Simulation summary

Formula; Symmetry; System; Method; Remark; Diffusion activation energy at constant vacancy concentration [eV]
Si₂Ti; Cmcm, orthorhombic; Hf diffusing by the vacancy mechanism, on the Ti site, paired with a V_Ti, axes a < c < b; optB86b-vdW on r²SCAN geometries; the same calculation in r2SCAN missed its lab check; 5.31
AuAl2; Fm-3m; Co migration by the vacancy mechanism, on Al's site, paired with a vacancy of Al; PBEsol on r²SCAN geometries; the same calculation in r2SCAN missed its lab check; 0.71
Al₃Ru₂; I4/mmm, tetragonal; Ta diffusing by the vacancy mechanism, initial configuration Ta on Ru site plus V(Ru), ground-state pair has Ta shifted to the Al site; optB86b-vdW on r²SCAN geometries; "the same calculation in r2SCAN missed its lab check; an upper bound"; 2.98
Mo3Si; Pm-3n; Co migration by the vacancy mechanism, on Mo's site, paired with a vacancy of Mo; PBEsol on r²SCAN geometries; "the same calculation in r2SCAN missed its lab check; an upper bound"; 1.84
NiSi₂; Fm-3m, cubic; Na diffusing by the vacancy mechanism, substituting for Si, as a complex with a vacant Si site; optB86b-vdW on r²SCAN geometries; the same calculation in r2SCAN missed its lab check; 1.24
Mo3Al; Pm-3n; V migration by the vacancy mechanism, on Mo's site, paired with a vacancy of Mo; optB86b-vdW on r²SCAN geometries; "the same calculation in r2SCAN missed its lab check; an upper bound"; 3.15
NV₂; P-31m, trigonal; Ag diffusing by the vacancy mechanism, substituting for V, as a complex with a vacant V site; r²SCAN; this method missed its lab check; 2.30
Al₂Pt; Fm-3m, cubic; Cr diffusing by the vacancy mechanism, substituting for Al, as a complex with a vacant Al site; optB86b-vdW on r²SCAN geometries; the same calculation in r2SCAN missed its lab check; 0.92
Ti5Si3; P63/mcm; Ga migration by the vacancy mechanism, on Ti's site, paired with a vacancy of Ti; PBEsol on r²SCAN geometries; "the same calculation in r2SCAN missed its lab check; an upper bound"; 2.23
N₃Nb₄; I4/mmm, tetragonal; Sn diffusing by the vacancy mechanism, substituting for Nb, as a complex with a vacant Nb site; PBEsol on r²SCAN geometries; the same calculation in r2SCAN missed its lab check; 2.96
AlCTa₂; P6₃/mmc, hexagonal; Bi diffusing by the vacancy mechanism, substituting for Al, as a complex with a vacant Al site; r²SCAN; "this method missed its lab check; may not be converged with the cell's size"; 0.07
IrSi; Pnma; Re migration by the vacancy mechanism, on Ir's site, paired with a vacancy of Ir, axes b < a < c; r²SCAN; this method missed its lab check; 2.94
CNb; Fm-3m, cubic; Sb diffusing by the vacancy mechanism, substituting for Nb, as a complex with a vacant Nb site; PBEsol on r²SCAN geometries; "the same calculation in r2SCAN missed its lab check; the ideal crystal is unstable in this method"; 4.99
B₂Nb; P6/mmm, hexagonal; Sc diffusing by the vacancy mechanism, substituting for Nb, as a complex with a vacant Nb site; PBEsol on r²SCAN geometries; the same calculation in r2SCAN missed its lab check; 6.45
CHf; Fm-3m, cubic; Sn diffusing by the vacancy mechanism, substituting for C, as a complex with a vacant C site; r²SCAN; this method missed its lab check; 3.48
RuTi; Pm-3m, cubic; Cr diffusing by the vacancy mechanism, substituting for Ti, as a complex with a vacant Ti site; RPBE on r²SCAN geometries; "the same calculation in r2SCAN missed its lab check; an upper bound"; 2.41